{"compound": "clean (0001) surface of Ru", "system": "reaction Cu(acac)2 → Cu(acac)* + acac* (dissociative adsorption), 1.01 nm² simulation cell", "method": "r2SCAN+rVV10", "remark": "this method missed its lab check on barriers; a higher saddle may lie on the way; a lower path may exist; crowded by its periodic images; the saddle covers only a later part of the step; the saddle covers only part of the step", "activation barrier (from the start of the path) [eV]": 0.23, "transition-state energy (relative to the separated reactants) [eV]": -3.39, "reverse barrier [eV]": 0.20, "overall barrier (largest rise from any state to a later one) [eV]": 0.23}